DFT results

We ran HSE06 ΔSCF on a Si atom (bonded to 3 Si at 2.35 to 2.39 Å and 1 As at 2.45 Å; bonded to the added As; 0.9 Å into the Si from the interface) at a Si dangling bond (backed by two O and one Si) with As in place of the Si (charge 0; 1.5 Å into the amorphous SiO2 from the interface) in a stack of SiO₂ layer on the (110) surface of silicon (remark: atoms' shifts narrowly missed their lab check; one small model of the interface; the frozen core made Si's shifts 12% too large in test molecules) and found that its Si 2p core-level shift relative to the mean binding energy inside defect-free Si is -0.07 eV. We ran PBEsol ΔSCF on HSE06 geometries on a Si atom (bonded to 3 N at 1.80 to 2.12 Å; 3.4 Å from the defect's centre; 6.3 Å into the amorphous Si3N4 from the other interface) at an N vacancy (charge -2; spin moment 1 μB; 4.6 Å into the amorphous Si3N4 from the interface) in a stack of SiO2 on Si3N4 (remark: atoms' shifts narrowly missed their lab check; one small model of the interface; the mean of any spin-split line; atoms move off their sites; the frozen core made Si's shifts 12% too large in test molecules) and found that its Si 2p chemical shift relative to the same atom in the absence of the defect is -2.40 eV.